Computed values

[WC] RbAgI₂ (No. 164), at 4 GPa: frequency of the lowest Γ-point optical mode (negative values denote imaginary frequencies) = 72.91 cm^-1
[r²SCAN] SnSi5C6 (C2), at 20 GPa: cell length a = 9.704 angstrom, b lattice parameter = 4.352 angstrom, lattice constant c = 6.145 angstrom, density = 4.464 g/cm3, mean NN distance = 1.854 angstrom, shortest Sn–X distance (X in the first shell) = 2.060 angstrom
[PBEsol] YScAlN₃ (No. 44), +2.4% biaxial strain in the (001) plane: electron band mass = 0.30 m_0
[PET-OMat-S (machine-learned potential)] TiCrC2 (P4/mmm), on the lattice of TiNbC2: frequency of the lowest Γ-point optical mode (negative values denote imaginary frequencies) = -122.0 cm^-1
[PBE] Sc₂Nb₂Al₃ (No. 191): average DOS within approximately ±0.2 eV of the Fermi level = 0.637 states/eV per atom
[LDA] GeSn2C3 (P3m1), at 4 GPa: calculated E_gap = 0.0 eV
[PET-OMat-S (machine-learned potential)] CeY (No. 166): volume per atom = 31 Å^3/atom
[PBEsol] HfZr₂TaMo₂ (No. 44): distance from zirconium to the furthest atom in its first coordination sphere = 3.217 angstrom
[revPBE] Hf4C3Si (P63/mmc) (remark: doubtful): average DOS within approximately ±0.4 eV of the Fermi level = 0.196 states/eV per atom
[PBEsol] CrNiSb (No. 189), +1% biaxial strain in the (0001) plane: volume per atom = 16 Å^3/atom
[r2SCAN+D3(BJ)] BiI (bismuth monoiodide) (No. 225): average DOS within approximately ±0.2 eV of the Fermi level = 0.819 states/eV per atom, avg. Fermi velocity vF = 10.82 10⁵ m/s, structural energy difference relative to the C2/m form = 668.0 meV per atom
[PET-OMat-S (machine-learned potential)] ordered Ge₀.₅Si₀.₅O₂ (No. 65), +2% uniaxial strain along [001], other dimensions held (remark: without LO-TO splitting): highest Γ-point phonon frequency = 817 cm^-1